Computed values

Q: What does r2SCAN give for an O atom (neighbours Ga at 1.87 Å (which has 4 O), Zn at 1.93 Å (4 O), Zn at 1.95 Å (4 O), In at 2.41 Å (5 O); 2.82 Å from the defect) at an O vacancy (charge +1; the missing O was bonded to 2 In, 1 Ga and 1 Zn; nearest metals In at 1.9 Å, Zn at 2.2 Å, In at 2.4 Å, Ga at 2.6 Å and Ga at 3.7 Å) in amorphous mixed oxide of indium, gallium and zinc in the atomic proportions 2:3:1 (remark: a learned potential made the glass; it may ionize in a larger cell; this form is never the stable one in HSE06)?
A: The site-projected s spin magnetisation (PAW sphere) is 0.012 electrons and the atomic p spin population (PAW sphere) is 0.051 electrons.

Task: estimate the r2SCAN result for the nearest metal to an H on metal at an O vacancy holding one H (charge -1; with two electrons trapped on metals) in amorphous mixed oxide of indium, gallium and zinc in the atomic proportions 1:1:2 (remark: such values missed their lab check; a learned potential made the glass; most sites may ionize in a larger cell; most sites include a lasting rearrangement of the glass; most sites are probably less stable than at charge +1).
Answer: mean absolute ⁶⁷Zn quadrupolar coupling constant C_Q over 7 sites where that atom is Zn 22.7 MHz, smallest absolute ⁶⁷Zn quadrupole coupling constant C_Q among 7 sites occupied by Zn 15.5 MHz, upper end of the range of ⁶⁷Zn C_Q magnitudes across 7 sites occupied by zinc 37.3 MHz and spread (1 s.d.) in the absolute value of the nuclear quadrupole coupling constant C_Q of ⁶⁷Zn among 7 sites where the atom is zinc 7.4 MHz

Task: estimate the LDA result for polar orthorhombic Hf₀.₅Zr₀.₅O₂ (S.G. 29, Pca21), 3.12% O site vacancies, uncompensated (no applied stress, Hf₁₆Zr₁₆O₆₂ quasirandom supercell (one configuration), homogeneous reversal via polar-spacer layer interchange) (remark: not checked against measurements).
Answer: polarization switching barrier 60.7 meV per formula unit, energy difference between the reversed and initial states at fixed dopant positions 13.7 meV per formula unit and ½ΔP on switching, c-axis component 57.9 μC cm⁻²

Q: What does r2SCAN+rVV10 give for the reaction HfCl4 → HfCl3* + Cl* at a full inhibitor layer of butanethiol (bound by BuSH → C4H9S* + ½ H2; 5.7 per nm²), less one molecule per cell, on bare Ru(0001) surface (A = 1.57 nm² per cell) (remark: not checked against measurements; the top may be a constrained point on the way into the layer)?
A: The transition-state energy relative to the separated reactants is 0.18 eV and the ΔETS, inhibited minus uninhibited surface, each at its best site is 3.00 eV.

Q: What does harmonic transition-state theory on rev-vdW-DF2 give for the reaction AlH3I* + Cu* → AlH2I* + CuH* on Cu(111) (remark: this method missed its lab check on barriers)?
A: The log10(k_rev/s⁻¹) at 300 °C, per site at unit coverages is 11.6.

Q: What does HSE06 on r2SCAN geometries give for an O atom (bonded to 2 In and 1 Zn; 3.66 Å from the defect) at an O vacancy holding one H (charge +1; as H on metal; the missing O was bonded to 1 In and 3 Zn; nearest metals Zn at 2.0 Å, Zn at 2.1 Å, Zn at 2.4 Å, In at 2.5 Å and In at 3.0 Å) in amorphous mixed oxide of indium, gallium and zinc in the atomic proportions 3:1:1 (remark: such values missed their lab check; a learned potential made the glass)?
A: The NQCC C_Q for ¹⁷O is 4.94 MHz.

Q: What does ωB97M-V//ωB97X-D3(BJ) give for the gas-phase dissociation C2H3F⁺ → CHF=CH⁺ (rearranged) + H (parent molecule: fluoroethylene) (remark: not checked against measurements)?
A: The dissociation energy D_0 is 3.35 eV.

Q: What does harmonic transition-state theory on RPBE//rev-vdW-DF2 give for the surface reaction Al(N(CH₃)₂)3I(ads) → Al(N(CH₃)₂)3(ads) + I(ads) on aluminum-terminated γ-TiAl(110)?
A: The log10 of the rate constant of the forward reaction in s⁻¹ at 200 °C is 7.1, the log10 of the rate constant of the forward reaction in s⁻¹ at 300 °C is 8.2, the log10 of the rate constant of the forward reaction in s⁻¹ at 400 °C is 9.0 and the log10(k_rev/s⁻¹) at 300 °C, per site at unit coverages is 3.7.

Q: What does r2SCAN give for an O atom (bonded to 2 In and 2 Ga at 2.00 to 2.24 Å) in amorphous In-Ga-Zn oxide (In:Ga:Zn = 4:1:1) (defect-free, quenched sample 2) (remark: such values missed their lab check; a learned potential made the glass)?
A: The NQCC C_Q for ¹⁷O is 2.46 MHz and the quadrupolar asymmetry is 0.62.

Q: What does PBEsol ΔSCF on r2SCAN+rVV10 geometries give for a Hf atom (in ClHHfO; bonded to O and Cl, and to 3 O of the surface) of the adsorbed product of the step (O)2HfCl2* + H2O → (O)2HfCl(OH)* + HCl (earlier: HfCl4 binds at O-H and loses Cl as HCl, then the grafted group loses Cl as HCl to another O-H) on amorphous SiO₂ with 4.1 OH groups/nm² (0.69 nm⁻² coverage) (remark: not checked against measurements; one small patch, and a learned potential made the glass; the surface is metastable, as it has a lower form; the product may have lower forms; less sure for a transition metal in a compound)?
A: The Hf 4f7/2 core-level shift with respect to Hf bound to 4 Cl atoms in gaseous HfCl₄ is -1.19 eV.

Q: What does CCSD(T)//ωB97X-D3(BJ) give for the gas-phase bond fission of SiHF₂Cl yielding SiF₂Cl + H (remark: not checked against measurements)?
A: The bond cleavage energy at 0 K is 4.17 eV.

Q: What does HSE06 give for Cl on O's site in amorphous InGaZnO4 of low density (5.53 g/cm³) (at an O site originally bonded to Ga at 1.81 Å, Ga at 1.90 Å, In at 2.14 Å) (remark: a learned potential made the glass; not checked against measurements; one site in one model; the ion has left its site, so it's more like an interstitial near a neutral vacancy)?
A: The (1-/1+) charge transition level below the CBM is -0.44 eV.

Q: What does PBE0-D3(BJ) on r2SCAN+rVV10 geometries give for the reaction Al-O + H2O → Al-OH + H-O of one molecule with one Al-O bond in amorphous Al3O3N (at one 1.74 Å bond picked for a low transition state, with the attacked Al bonded to 3 O and 1 N, and the leaving O to 3 Al at angles of 117° and 126° to the bond) (remark: a learned potential made the glass; the attacked bond doesn't fully break)?
A: The calculated zone-center band gap of the transition-state supercell is 5.72 eV and the calculated Eg(Γ) of the product cell is 5.68 eV.

Q: What does B2GP-PLYP-D3(BJ)//ωB97X-D3(BJ) give for the gas-phase dissociative electron attachment e⁻ + Zn(NEtMe)2 → Zn(NEtMe)⁻ + NEtMe (remark: not checked against measurements)?
A: The thermodynamic energy threshold E_thr at 0 K is 1.76 eV.

Task: estimate the scalar-relativistic MP2 result for a two-atom system of uncharged Mn and Cd in free space (lowest state found, E(AB) − E(A) − E(B)) (remark: not checked against measurements).
Answer: interaction energy at a separation of 0.7 Å 582.8 eV, interaction energy at a separation of 0.8 Å 346.4 eV, interaction energy at a separation of 0.9 Å 216.8 eV, interaction energy at a separation of 1 Å 140.7 eV, interaction energy at a separation of 1.1 Å 94.08 eV and interaction energy at a separation of 1.3 Å 43.83 eV

Task: estimate the optB88-vdW on rev-vdW-DF2 geometries result for an ordered monolayer of the thiol C11H24OS (R-SH → RS* + H*, R = 11-hydroxyundecyl, H* on a surface anion) on bare monoclinic HfO2(-111) (4.58 molecules per nm², 2 per cell) (remark: this kind of calculation missed its lab check; such changes were mostly too negative; protons moved, so the layer isn't quite the equation's product).
Answer: ΔΦ (vacuum level shift, no band bending) 0.52 eV

Task: estimate the r2SCAN-D4//ωB97X-D3(BJ) result for the gas-phase dissociative ionization e⁻ + SeH(SiMe3) → Se(SiMe3) + H⁺ + 2 e⁻ (remark: not checked against measurements).
Answer: thermodynamic energy threshold E_thr at 0 K 16.84 eV

Task: estimate the ωB97M-V/SMD//B3LYP-D4 result for the aq. reaction producing GeH₄ + GeF₃(OH) from H₂O + GeF₃(GeH₃) (1 M undissociated species in pure water, implicit solvent only) (remark: checked against only a few measurements).
Answer: reaction free energy at 25 °C 29.9 kJ/mol and electronic reaction energy 48.5 kJ/mol

Q: What does rev-vdW-DF2 give for CH₃CH(CH₂)O* dissociation to CH₃CH(CH)O* and H* on C54-phase TiSi₂(131) with mixed Si/Ti termination (indexed with a < b < c)?
A: The C-H separation at the saddle point for the dissociating bond is 1.76 Å, the magnitude of the imaginary frequency at the transition state in the rigid-slab approximation is 930 cm⁻¹, the net charge on the adsorbate at the saddle point (Bader partitioning) is -1.67 e and the zero-point energy contribution to the forward activation barrier is -0.16 eV.

Task: estimate the r2SCAN ΔSCF result for a vacancy of Zr next to interstitial H in monoclinic ZrO2 [P21/c] (charge -3, atom: O with 3 Zr at 2.04 to 2.17 Å, 2.4 Å from the defect) (remark: such values missed their lab check).
Answer: O 1s XPS chemical shift vs. the equivalent site in the defect-free crystal -1.21 eV, O 1s BE shift referenced to the mean over O sites in the pristine host -0.98 eV, initial-state contribution to the O 1s core-level shift relative to the same site in the perfect crystal -1.17 eV and final-state term of the O 1s CLS (referenced to the equivalent site in the defect-free bulk) -0.04 eV

Task: estimate the transition-state theory on r2SCAN+rVV10 result for the reaction O-H* + Hf(MeCp)2Me2 → O-Hf(MeCp)Me2* + MeCpH (Hf(MeCp)2Me2 = dimethylbis(methylcyclopentadienyl)hafnium) on amorphous Al₂O₃ with 7.2 OH/nm² (2.22 nm² supercell, gas pressure 10 Pa) (remark: this method missed its lab check on sticking probabilities; includes a surface proton's move; one patch of a glass that a learned potential made; the slab has a lower form; with estimated vibrations).
Answer: log10 of the net rate per site in s⁻¹ at 150 °C, ignoring competing reactions -0.9, log10 of the net rate per site in s⁻¹ at 250 °C, ignoring competing reactions -1.3, log10 of the net rate per site in s⁻¹ at 350 °C, ignoring competing reactions -1.6 and log10 of the net rate per site in s⁻¹ at 450 °C, ignoring competing reactions -1.8

Task: estimate the rev-vdW-DF2 result for the surface reaction CH₃CH₂CH₂_ads → CH₃CH₂CH_ads + H_ads on NiSi(111), Ni/Si termination (remark: the barrier may be too low, as DFT didn't follow the whole path).
Answer: C-H separation at the saddle point for the dissociating bond 1.88 Å, magnitude of the imaginary frequency at the transition state in the rigid-slab approximation 591 cm⁻¹, net charge on the adsorbate at the saddle point (Bader partitioning) -0.94 e and zero-point energy contribution to the forward activation barrier -0.16 eV

Q: What does PBE0-D3(BJ)//ωB97X-D3(BJ) give for the gas-phase dissociation IrCp(PMe3) → IrCp + PMe3 (remark: not checked against measurements)?
A: The bond cleavage energy at 0 K is 3.00 eV.

Q: What does HSE06 give for interstitial Au in wurtzite GaN [P63mc] (in its lowest form at each charge) (remark: not checked against measurements)?
A: The lowest principal value of the force dipole tensor at defect charge q = 0 (positive when it dilates the crystal) is 26.8 eV, the intermediate principal elastic dipole component, charge 0 (sign convention: positive = expansive) is 27.9 eV and the largest eigenvalue of the defect force-dipole tensor at charge 0 (positive when the defect expands the lattice) is 36.0 eV.